DFT results

With G₀W₀@r2SCAN, with spin-orbit coupling where it matters, at 300 K, we obtain for trigonal ThRuP<sub>8</sub> (P-31c) (start: r²SCAN, carriers: holes) a hole DOS effective mass (G0W0) of 3.12 mₑ.
With r2SCAN meta-GGA, we obtain for orthorhombic lutetium orthoborate (Cmcm) a heat of formation of -3.33 eV per atom.
Calculations on Fe8OsAl6Si9 (P-1) with r2SCAN meta-GGA yield a net spin moment of 0.00 μ_B/atom.
Calculations on Tl2BaTe2 (R-3m) with rev-vdW-DF2 yield a net spin moment of 0.00 μ_B/atom.
With DFT (PBEsol), we obtain for hexagonal Ti<sub>2</sub>TaVC<sub>4</sub> (P6<sub>3</sub>/mmc) a shear modulus of 216 GPa and a tensile modulus of 522 GPa.
With r2SCAN meta-GGA, we obtain for stannite Cu<sub>2</sub>ZnSiTe<sub>4</sub> (I-42m) an ion-clamped dielectric constant (r²SCAN) of 11.11.
With r2SCANh, we obtain for trigonal Cd<sub>2</sub>Sn<sub>2</sub>GeTe<sub>3</sub>SeS (P3m1) a high-frequency dielectric constant of 14.04, a lowest optical phonon frequency at Γ of 22 cm-1 and a highest zone-centre vibrational frequency including the LO shift of 270 cm-1.
With r2SCAN+rVV10, we obtain for CH2BN (Pmm2) a volume of 7.6 A^3/atom.